With HSE06 on r²SCAN geometries, we obtain for an In atom (bonded to 5 O; 2.90 Å from the defect) at interstitial H (charge +1; as a hydroxyl; nearest metals Zn at 2.3 Å, In at 2.5 Å, Zn at 2.8 Å, In at 2.9 Å and Zn at 3.1 Å) in amorphous InGaZnO4 (cooled at 270 K/ps) (remark: such values missed their lab check, which had only other elements; a learned potential made the glass) a QCC C_Q for In-115 of -236 MHz.